DFT results

[hybrid DFT (HSE06)] zinc-blende Ge0.5Si0.5, Hf_Si (remark: spin-orbit coupling matters here, and is left out; a charge may not be stable; less sure for a partly filled d or f shell): transition level above valence band (+2/+1) = 0.03 eV, transition level below conduction band (+2/+1) = 1.06 eV, transition level above valence band (+1/0) = 0.06 eV, transition level below conduction band (+1/0) = 1.04 eV
[HSE06-D3(BJ)//r²SCAN+rVV10] otherwise clean Si(001)-2×1, reaction BH* → B* + H* (decomposition of an adsorbed fragment; the group's H moves to a surface Si atom that is two bonds from its site) bridging the two atoms of one dimer (Si and Si), 2.36 nm² cell (remark: r2SCAN+rVV10 missed its lab check on barriers): activation barrier = 1.84 eV, reverse barrier = 1.11 eV
[HSE06 on r²SCAN geometries] amorphous InGaZnO_x (In/Ga/Zn molar ratio 1/3/2), Zn atom (neighbours O at 1.90, 1.94 and 2.06 Å; H at 1.62 Å; nearest metal Ga at 2.99 Å; 1.62 Å from the defect) at interstitial H (charge 0; as H on metal; nearest metals Zn at 1.6 Å, In at 2.2 Å, Ga at 2.5 Å, Ga at 3.1 Å and Ga at 3.2 Å) (remark: a learned potential made the glass; the structure isn't a minimum in HSE06; the isotropic part lacks core polarization; this form is never the stable one in HSE06): isotropic ⁶⁷Zn hyperfine coupling = 24.9 MHz, principal ⁶⁷Zn hyperfine value (smallest in size) = 17.7 MHz, principal ⁶⁷Zn hyperfine value (middle in size) = 18.5 MHz, principal ⁶⁷Zn hyperfine value (largest in size) = 38.6 MHz
[optB88-vdW//r²SCAN+rVV10] clean (110) facet of Mo, reaction SiMe3(NHSiMe3) → hmds* + H* (by N-H scission; SiMe3(NHSiMe3) = hexamethyldisilazane), 1.12 nm² supercell (remark: not checked against measurements): reaction energy (from the separated reactants to the adsorbed products) = -1.33 eV
[dielectric-dependent range-separated hybrid r²SCAN] Au_ad on free-standing monolayer PdS2 (pentagonal): most stable charge with Fermi level in mid gap = 0.00 e, highest stable charge = 1 e, lowest stable charge = -1 e
[DFT (r2SCAN)] amorphous In2O3, In atom (neighbours O at 2.04, 2.05, 2.07 and 2.14 Å; nearest metal In at 3.38 Å; 2.38 Å from the defect) at an O vacancy (charge +1; the missing O was bonded to 4 In; nearest metals In at 2.0 Å, In at 2.3 Å, In at 2.4 Å, In at 2.8 Å and In at 4.0 Å) (remark: a learned potential made the glass; it may ionize in a larger cell; this form is never the stable one in HSE06): net s spin on the atom (in its PAW sphere) = 0.003 electrons, net p spin on the atom (in its PAW sphere) = 0.001 electrons, net d spin on the atom (in its PAW sphere) = 0.003 electrons
[HSE06 on r²SCAN geometries] underdense amorphous InGaZnO4 of density 5.24 g/cm³, In atom (neighbours O at 2.11, 2.15, 2.33 and 2.34 Å; nearest metal Ga at 2.95 Å; 1.94 Å from the defect) with the most spin in its sphere at an O vacancy (charge +1; the missing O was bonded to 1 In, 1 Ga and 2 Zn; nearest metals In at 1.9 Å, Zn at 2.3 Å, Zn at 2.4 Å, Ga at 2.7 Å and Zn at 3.6 Å) (remark: not checked against measurements; a learned potential made the glass; this method's Ga and In couplings were 30 to 70% too small in two measured radicals; the isotropic part lacks core polarization; this form is never the stable one in HSE06): isotropic ¹¹⁵In hyperfine coupling = 5935 MHz, principal ¹¹⁵In hyperfine value (smallest in size) = 5847 MHz, principal ¹¹⁵In hyperfine value (middle in size) = 5854 MHz, principal ¹¹⁵In hyperfine value (largest in size) = 6104 MHz
[r²SCAN ΔSCF] amorphous InGaZnO_x (In/Ga/Zn molar ratio 1/3/6), O atom (of a hydroxyl; neighbours Ga at 1.97 Å (which has 4 O), Zn at 2.09 Å (4 O), In at 2.52 Å (4 O); H at 0.999 Å; 1.0 Å from the defect) at interstitial H (charge -1; as a hydroxyl; nearest metals Ga at 2.4 Å, Zn at 2.6 Å, In at 2.7 Å, In at 2.7 Å and Zn at 3.0 Å) (remark: a learned potential made the glass; metals trap two of the electrons, and in HSE06 such forms are almost never as stable as charge +1; without the cell's charged background, about 0.2 eV higher per unit of positive charge): core-level O 1s binding-energy shift (relative to its element's mean in the defect-free film) = 1.34 eV
[r²SCAN with HSE06 band edges] rutile magnesium fluoride, Cl_F (remark: a further charge may be stable; the carriers may be the host's own; a charge may not be stable): highest stable charge = 2 e
[DFT (r2SCAN)] hexagonal ZnO (P63mc) with Zr substituting for 2.78% of the Zn atoms (1.2×10²¹ cm⁻³), neutral dopants on a regular lattice, r2SCAN cell of the dopant-free crystal, SOC off (remark: not checked against measurements): number of free electrons per dopant = 2
[RPBE ΔSCF on r²SCAN+rVV10 geometries] (2×2)-O_hcp/Ru(0001) at θ_O = 0.25, surface Ru atom (bonded to H and 9 Ru, and to P of the adsorbate; 1.1 Å below the adsorbate-free surface's top heavy atom) beside reacted PH3 (split into PH2 (on Ru) and H (on Ru)), 0.99 nm⁻² coverage (remark: its lab check passed, but had no case like this; other products may be lower): core-level Ru 3d5/2 binding energy (from the Fermi level, calibrated to one measured line) = 279.69 eV, core-level Ru 3d5/2 binding-energy shift (relative to the substrate's own line) = -0.30 eV
[rev-vdW-DF2//PBE0-D3(BJ)] gas-phase reaction cyclo[C(CH3)CH2CH2CH2CH2CH] → cyclo[C(CH3)CH2CH2CH2CHCH] + H (remark: not checked against measurements): reaction enthalpy at 298 K = 336.5 kJ/mol
[RPBE//rev-vdW-DF2] the reaction CuI* → Cu* + I* on Cu(111) (remark: this method puts whole depositions too far uphill): reaction energy (each species adsorbed separately) = 0.04 eV
[DD-RSH-CAM] ordered In0.125Al0.875N in Cm, Mo_i, ordered alloy (remark: a lower state may be missing; less sure for a partly filled d or f shell; this method missed its lab check): transition level above valence band (+1/0) = 4.70 eV, transition level below conduction band (+1/0) = 0.53 eV
[HSE06 on r²SCAN geometries] amorphous InGaZnO_x (In/Ga/Zn molar ratio 1/2/1), O atom (bonded to 1 In and 2 Ga at 1.83 to 2.22 Å), melt-quench model no. 4, without defects (remark: such values missed their lab check; a learned potential made the glass): quadrupole coupling C_Q of ¹⁷O = 5.44 MHz
[DFT (LDA)] polar orthorhombic (Pca21) Hf0.5Zr0.5O2 with Er on 12.5% of the cation sites and compensating vacancies on 3.12% of the O sites, stress-free, one quasi-random Hf14Zr14Er4O62 cell (remark: not checked against measurements; 4f levels left out): calculated band gap (counting any defect levels) = 3.74 eV